Calculated properties

the reaction Mo(N(CH3)2)2* → Mo(N(CH3)2)* + N(CH3)2* on Mo(111) was studied in RPBE//rev-vdW-DF2 (remark: this method puts whole depositions too far uphill), where its reaction energy (each species adsorbed separately) equals 0.20 eV.